We ran r2SCAN on an isolated Mn solute atom in monoclinic YZr5N4 in C2/m, monoclinic and found that its heat of solution of Mn is 1.50 eV, its heat of solution of Mn at saturation is 1.64 eV and its change of volume by one atom of Mn is -4.3 Å³.

When an isolated Mn solute atom in cubic Co21Al2B6 in Fm-3m, cubic is calculated with r2SCAN, the heat of solution of Mn is -0.59 eV, the heat of solution of Mn at saturation is -0.03 eV and the change of volume by one atom of Mn is 2.9 Å³.

When an isolated Mn solute atom in C40 tantalum disilicide is calculated with r2SCAN, the heat of solution of Mn is 0.21 eV, the heat of solution of Mn at saturation is 0.92 eV and the change of volume by one atom of Mn is -4.7 Å³.

We ran r2SCAN on a dilute Mn solute in Y2CuGe3 in Fmmm and found that its heat of solution of Mn is 0.28 eV, its heat of solution of Mn at saturation is 0.76 eV and its change of volume by one atom of Mn is 5.9 Å³.

When an isolated Mn solute atom in triclinic Ni7PdSi8 in P-1, triclinic is calculated with r2SCAN, the heat of solution of Mn is -0.49 eV, the heat of solution of Mn at saturation is 0.15 eV and the change of volume by one atom of Mn is -4.7 Å³.

We ran r2SCAN on an isolated Mn solute atom in trigonal HfZr2N3 in P-3m1, trigonal and found that its heat of solution of Mn is -0.45 eV, its heat of solution of Mn at saturation is -0.27 eV and its change of volume by one atom of Mn is -1.1 Å³.

When a dilute Mn solute in V6C5 in P3112 is calculated with r2SCAN, the heat of solution of Mn is 0.33 eV, the heat of solution of Mn at saturation is 0.45 eV and the change of volume by one atom of Mn is 0.1 Å³.

We ran r2SCAN on an isolated Mn solute atom in orthorhombic Hf3InN in Cmcm, orthorhombic and found that its heat of solution of Mn is 0.00 eV, its heat of solution of Mn at saturation is 0.23 eV and its change of volume by one atom of Mn is -4.8 Å³.

We ran PBEsol on an isolated Mn solute atom in monoclinic Ta2Mo2C3 in C2/m, monoclinic and found that its heat of solution of Mn is 0.44 eV, its heat of solution of Mn at saturation is 0.56 eV and its change of volume by one atom of Mn is -2.0 Å³.

When an isolated Mn solute atom in MAX-phase Zr2GaC is calculated with r2SCAN, the heat of solution of Mn is 1.09 eV, the heat of solution of Mn at saturation is 1.09 eV and the change of volume by one atom of Mn is 1.8 Å³.

When an isolated Mn solute atom in orthorhombic V3SiC in Cmcm, orthorhombic is calculated with r2SCAN, the heat of solution of Mn is 0.54 eV, the heat of solution of Mn at saturation is 0.66 eV and the change of volume by one atom of Mn is 0.1 Å³.

We ran r2SCAN on a dilute Mn solute in HfTi5N5 in C2/m and found that its heat of solution of Mn is 1.33 eV, its heat of solution of Mn at saturation is 1.39 eV and its change of volume by one atom of Mn is 0.5 Å³.

When an isolated Mn solute atom in trigonal Sc2Hf3N4 in P-3m1, trigonal is calculated with PBEsol, the heat of solution of Mn is 1.68 eV, the heat of solution of Mn at saturation is 2.01 eV and the change of volume by one atom of Mn is -6.9 Å³.